DFT results

Formula; Space group; Functional; Result
HfNb3C4; Cmmm, No. 65; r2SCAN; "electronic density of states N(EF) with SO coupling 0.35 per eV per atom; cohesive energy with SOC 7.70 eV/atom"
Sr4RhPd; C2/c, No. 15; r2SCAN; "average Bader volume of Sr 26.6 Å^3; average Bader volume of Rh 40.9 Å^3; average Bader volume of Pd 51.8 Å^3"